Within WC, the (100) surface of MgPb4Se5 in C2/m (12.2 Å film) (remark: doubtful: it includes the strain energy of another functional's geometry) is found to have a γ_surf of 0.51 J m⁻². Within optB86b-vdW, a neutral zinc-site vacancy (V(Zn)) (site 1 of 2) in Cd₂HgZn₂Te₅ in Cm (relative to the pure elements, supercell of 30 atoms) (remark: doubtful: it includes the strain energy of another functional's geometry) is found to have a defect formation enthalpy ΔHf of 1.94 eV.